Compound  Symmetry  Method  Result  measured
FeNiLi2O4  #13  r²SCAN+U  heat of formation -1.7 eV/atom  -
Cr2Cs3Cl7F2  #8  r²SCAN+U  largest local moment 2.32 Bohr magnetons; saturation magnetization 0.00 T; E(lowest non-FM order) − E(FM) -2 meV per magnetic atom  -
CNTSe  #5  r²SCAN+rVV10  net magnetization 0.0 μB per atom  -
RhNbAs  #62  DFT-r2SCAN  Rh d-band centre (occupied states only) -3.45 eV  -
Ac2MgS4  I-42d  DFT-HSE06  calculated lowest direct bandgap 3.03 eV  -
MgSrCs2F6  #225  DFT-PBE  atomic volume 18 Å3/atom  -
HgAg2P2  #63  r²SCAN+rVV10  shear modulus μ 15.5 GPa; tensile modulus 43.2 GPa  -
Fe3ICl5  #157  r²SCAN+rVV10  atomic volume 23 Å3/atom  -
V2NbKO8  #62  r²SCAN+rVV10  density 3.46 g/cm3; energy relative to the most stable decomposition products -3 meV/atom; cohesive energy 6.04 eV/atom  -
BeLi2GeO4  #20  the RPA on the volume (on PBEsol's orbitals)  volume in the random-phase approximation 9.66 Å3/atom  -
Tc2LaRbO6  #225  DFT-r2SCAN  calculated E_gap 1.4 eV  -
SrLiP  #62  DFT-r2SCAN  atomic volume 22 Å3/atom  -
LaNa3Br6  #5  r²SCAN+rVV10  atomic volume 31 Å3/atom  -
rhombohedral cesium lead fluoride  -  DFT-r2SCAN  density 5.97 g/cm3; energy relative to the most stable decomposition products -30 meV/atom; cohesive energy 3.93 eV/atom  CsPbF3 (Pm-3m): density 6 g/cm³
magnesium heptaboride  #65  DFT-PBE  shear modulus μ 134 GPa; tensile modulus 318 GPa  -
half-Heusler NiYSb  -  DFT-PBE  net magnetization 0.0 μB per atom  -